With transition-state theory on ωB97M-V//PBE0-D3(BJ), we obtain for the gas-phase reaction Zn(NEtMe)2 + H2S → Zn(NEtMe)(SH) + HNEtMe (remark: not checked against measurements; the reactants first form a complex; the barrier from the reactants' complex may be much higher) a lg(k′/s⁻¹) at 200 °C and 100 Pa coreactant partial pressure, pseudo-first-order of 3.1, a lg(k′/s⁻¹) at 300 °C and 100 Pa coreactant partial pressure, pseudo-first-order of 2.9 and a lg(k′/s⁻¹) at 400 °C and 100 Pa coreactant partial pressure, pseudo-first-order of 2.8.
Calculations on a C atom (bonded to 3 H and N; one of 4 alike) of intact adsorbed SiMe2(NMe2)2 on bare monoclinic HfO2(-111) (coverage 0.76 per nm²) with PBEsol ΔSCF on r2SCAN+rVV10 geometries (remark: not checked against measurements; at best metastable, as a reacted form is lower) yield a C 1s core-level shift with respect to C bound to 3 H and N in gaseous bis(dimethylamino)dimethylsilane of 0.03 eV.
With r2SCAN on r2SCAN+rVV10 geometries, we obtain for a C atom (bonded to 2 H and 2 C; one of 2 alike) of intact adsorbed BuOH on bare TiN(100) surface (adsorption density 0.86 nm⁻²) (remark: the hole is probably overscreened in this small cell) a net Bader charge of the core-ionized carbon atom, core-hole charge included of -1.08 e and a screening electrons gained by the adsorbate with the core hole (Bader count, which overstates charge transfer) of 0.52.
Calculations on a heterostructure of monolayer MoS2 on polar monolayer CuInP2Se6 (cells: 2×2 on 1×1, polar layer: strained to match, dipole toward MoS2, Cu side at the interface) with rev-vdW-DF2 with spin-orbit coupling (remark: not checked against measurements) yield a valence band offset (MoS2 VBM minus polar-layer VBM) of -0.602 eV, a valence-band maximum (VBM) energy of MoS2 aligned to the vacuum beneath the polar layer of -6.304 eV, a CBM offset ΔE_CBM of MoS2 referenced to the polar layer of 0.079 eV and a MoS2 CB edge vs. vacuum below the polar layer of -4.623 eV.
Calculations on perovskite (SrTiO3)_8 containing 6 substitutional Hf at Ti positions (SQS, no configurational averaging, zero stress, space group: P21, pseudocubic axes: a ≤ b ≤ c) with DFT-LDA (remark: not checked against measurements; the cell is polar, so this may be a frozen ferroelectric's response; omits the quantum motion that keeps real SrTiO3 non-polar; includes local shifts around the defects) yield a P_ionic from formal oxidation states of 5.4 μC/cm2.
With r2SCAN with HSE06 band edges, we obtain for a Co-for-Si substitution (Co_Si) in 4H-SiC (No. 186) (at the 2b position with 4 carbon neighbors averaging 1.89 Å away, atoms exchanged with the elements in their pure form) (remark: not checked against measurements) a formation energy (EF = Eg/2) of 4.07 eV and an energetically most favorable charge state, Fermi level halfway between VBM and CBM of 0.00 e.
With r2SCAN+rVV10, we obtain for the reaction Hf-O-H* + AlMe3 → Hf-O-AlMe2* + CH4 (next cycle's ligand exchange; following O-H* + HfCl4 → O-HfCl3* + HCl and then O-HfCl3* + H2O → O-HfCl2(OH)* + HCl and then O-HfCl2(OH)* + H2O → O-HfCl(OH)2* + HCl and then O-HfCl(OH)2* + H2O → O-Hf(OH)3* + HCl; the grafted Hf is bonded to one O and one OH of the surface) on OH-terminated α-cristobalite SiO2(101), 4.9 single SiOH/nm² (1.63 nm² simulation cell) (remark: this method missed its lab check on barriers) an Ea from the adsorbed state of 0.69 eV, a transition state energy with respect to the isolated reactants of -0.93 eV, a reverse barrier from the adsorbed products of 1.44 eV and an overall barrier height, largest energy difference between any state and a later, higher one, counting desorption of 0.69 eV.
Calculations on a metal-ferroelectric-metal stack of (001)-oriented P4mm BaTiO3 and Cr(001) electrodes at zero bias (16 cation planes thick, ending in TiO2 below and BaO above, bcc Cr strained to fit the film, single domain, polarized away from the top interface, reached by spontaneous reversal from the opposite polarity, planes counted from the interface that the polarization points away from) with r2SCAN+rVV10 (remark: not checked against measurements) yield a mean QTAIM charge of the cations in cation plane 7 of 1.56 e, a mean QTAIM charge of the cations in cation plane 8 of 2.28 e, a mean QTAIM charge of the cations in cation plane 9 of 1.56 e, a mean QTAIM charge of the cations in cation plane 10 of 2.28 e, a mean QTAIM charge of the cations in cation plane 11 of 1.56 e and a mean QTAIM charge of the cations in cation plane 12 of 2.28 e.
With RPBE, we obtain for an isolated Co adatom on the clean (001) surface of tetragonal β-Mo2N-type W2N (including reactive configurations with the surface) (remark: the same calculation in r2SCAN+rVV10 missed its lab check; it reacts with the surface, and a lower structure may well be missing; the surface is metastable, as it has a lower form) an energy released on adsorbing a free atom from vacuum (positive if exothermic) of 4.41 eV.
With rev-vdW-DF2, we obtain for SiH3SiH2* dissociation into SiH3* and SiH2* on Cu(111) a transition-state Si–Si bond length for the bond being broken of 3.52 Å, an imaginary frequency of the transition state (magnitude, rigid slab) of 85 1/cm, a net Bader charge on the adsorbate in the activated complex of 0.06 e and an E_ZPE(TS) − E_ZPE(IS) of -0.02 eV.
With B2GP-PLYP-D3(BJ)//ωB97X-D3(BJ), we obtain for dissociative ionization of gaseous Au(N2) to Au + N2⁺ + 2 e⁻ by electron impact (remark: not checked against measurements) a thermochemical threshold at 0 K of 15.61 eV.
With r2SCAN meta-GGA, we obtain for V_O near the SiO2/4H-SiC interface, polar (0001) and (000-1) faces (5.2 Å into the amorphous SiO2 from interface 1, the Si face, (0001), of 4H-SiC against SiO2, total charge 0, reaction: Si-Si + H2 → Si-H + H-Si) (remark: one path at one site in one model; only H's modes are counted; not checked against measurements) a ZPE(TS) − ZPE(initial state), H isotope of 0.046 eV, a zero-point correction to the forward migration or reaction barrier for ²H of 0.033 eV, a ZPVE correction to the reverse reaction barrier with H of -0.100 eV, a zero-point energy correction to the reverse barrier for deuterium of -0.071 eV, a ZPE correction to the reaction energy (H) of 0.146 eV and a zero-point energy contribution to ΔE of reaction, with deuterium of 0.103 eV.